First-principles data

natrochalcite-type NaNi₂Mo₂O₁₀H₃ | r2SCAN+U | magnitude of the Ni quadrupole coupling constant 9.40 MHz | max. NQR freq. (Ni) 5.03 MHz | zz component of the Mo electric-field-gradient tensor in its principal axis system -4.89 ×10²¹ V/m² | Mo quadrupolar asymmetry parameter ηQ 0.41 | magnitude of the Mo quadrupole coupling constant 2.60 MHz | max. NQR freq. (Mo) 0.756 MHz
hexagonal Sc₃Ru₃Ge₂As (P-62m) | HSE | theoretical bandgap energy 0.00 eV
monoclinic Pd₂InGa (P2₁) | r²SCAN | magnitude of the Ga quadrupole coupling constant 28.4 MHz | max. NQR freq. (Ga) 14.2 MHz
MoPd4Pt5 (P4/mmm) | r²SCAN | interband contribution to ε2 at 0.5 eV 190 | interband contribution to ε2 at 0.75 eV 88 | interband contribution to ε2 at 1 eV 60 | interband contribution to ε2 at 1.25 eV 45 | interband contribution to ε2 at 1.5 eV 33 | interband contribution to ε2 at 2 eV 22
tetragonal MgCrIr₄Ga₂ (P4/mmm) | r²SCAN | plasma frequency 2.28 eV | rms Fermi velocity ⟨v_F²⟩^(1/2) 3.65 ×10⁵ m/s | figure of merit ρ0λ 51.3 ×10⁻¹⁶ Ω m² | lowest Drude plasma frequency 1.23 eV | largest intraband plasma frequency 2.66 eV | product of resistivity and electron mean free path along the most favourable axis 39.7 ×10⁻¹⁶ Ω m²
rhombohedral K₄Ac₃PuO₈ (R-3m) | r²SCAN | net spin moment 0.31 Bohr magnetons per atom
tetragonal TiTa₈ (I4/mmm) | r²SCAN | Ti 3d partial density of states at the Fermi level per eV per Ti atom 1.61 | Ta 5d partial density of states at the Fermi level per eV per Ta atom 1.14
monoclinic C₈H₆Br₂O₂ (P2₁/c) | HSE | theoretical Eg^dir 4.08 eV | theoretical energy gap including spin-orbit interaction 3.98 eV
tetragonal La₂O₂(SO₄) (I-42m) | r²SCAN | number of electrons in occupied 2p states per O atom 4.8 | normalized first moment of the occupied O 2p projected density of states about the VBM -2.05 eV
trigonal TiTa₄Nb (P-3m1) | r²SCAN | resistivity × MFP, worst axis 6.90 ×10⁻¹⁶ Ω m² | current spin polarisation P 16 %
K2NaInBi2 (Ibam) | r2SCAN+rVV10 | shortest In–Bi distance 3.00 Å | shortest Na–Bi distance 3.21 Å | shortest K–Bi distance 3.60 Å
TaPd9Sb2 (P4/mmm) | r²SCAN | volume-normalized absorption cross section of a small nanosphere in water (400–700 nm) 13 μm²/μm³ | volume-normalized absorption cross section of a small nanosphere in water (700–1350 nm) 3.8 μm²/μm³
orthorhombic CmCoH₄ (Cmcm) | r²SCAN | conduction-band effective mass along c 0.77 m_e | electron effective mass along b 1.4 m_e | electron effective mass along a 1.8 m_e
tetragonal La₂ScZrO (P4/mmm) | r²SCAN | elastic constant C11 117 GPa | elastic constant C12 14.8 GPa | elastic constant C13 47.2 GPa | elastic constant C33 159 GPa | elastic constant C44 50.7 GPa | elastic constant C66 36.7 GPa
triclinic AuNp(PO₄)₂ (P-1) | r²SCAN | ΔHf -2.29 eV/atom
monoclinic La₁₂Co₅Ir (C2/m) | r2SCAN+rVV10 | plasma frequency 2.69 eV | rms Fermi velocity ⟨v_F²⟩^(1/2) 2.90 ×10⁵ m/s | figure of merit ρ0λ 21.6 ×10⁻¹⁶ Ω m² | lowest Drude plasma frequency 2.15 eV | largest intraband plasma frequency 2.93 eV | product of resistivity and electron mean free path along the most favourable axis 18.3 ×10⁻¹⁶ Ω m²
hexagonal Sc₂Sn (P6₃/mmc) | r²SCAN | volume-normalized absorption cross section of a small nanosphere in water (400–700 nm) 15 μm²/μm³ | volume-normalized absorption cross section of a small nanosphere in water (700–1350 nm) 5.5 μm²/μm³
Ag2SeF6 (P42/mnm) | r²SCAN | density 4.72 g/cm³
MgCoRhGe (F-43m) | r²SCAN | cell volume per atom 13.3 Å3/atom
trigonal Mn₂CrO₆ (P-31m) | r2SCAN+U | magnetic moment on the chromium atom 2.08 μ_B | magnetic moment on the oxygen atom -0.12 μ_B
orthorhombic Y₂ScIn₂ (Immm) | r²SCAN | interband contribution to ε2 at 3 eV 8.1 | interband contribution to ε2 at 5 eV 9.5
triclinic KAg₂CuCl₆ (P1) | r2SCAN+U+rVV10 | magnitude of the Cu quadrupole coupling constant 70.0 MHz | max. NQR freq. (Cu) 35.7 MHz
tetragonal Rh₂InSi (P4/mmm) | r²SCAN | average Bader charge of Rh -0.79 e | average Bader charge of In 0.53 e | average Bader charge of Si 1.04 e
orthorhombic Co₂Ga (Pnma) | r²SCAN | Co 3d partial density of states at the Fermi level per eV per Co atom 0.38 | Ga 4s partial density of states at the Fermi level per eV per Ga atom 0.036 | Ga 4p partial density of states at the Fermi level per eV per Ga atom 0.21